InBNSb (space group P3m1); PET-OMat-S (machine-learned potential) (remark: doubtful: it includes the strain energy of another functional's geometry); E_form: 0.6 eV atom⁻¹
ordered Sr0.5Ca0.5PbO3 (space group P4/mmm); PBEsol; E_form: -1.6 eV atom⁻¹
MgSnO2 (space group P3m1); PBEsol; E_form: -1.8 eV atom⁻¹
ordered Sn0.5Ge0.25Si0.25 (space group C2/m); PBE; E_form: 0.1 eV atom⁻¹